Within LDA, a nanosheet of iron(II) bromide (in-plane ε_xx = ε_yy = +2%) is found to have a mean density of states in a window of roughly ±0.2 eV centred on E_F of 1.319 states/eV per atom, a spin polarization around the Fermi energy of -100 % and a largest on-site spin moment of 3.326 μB.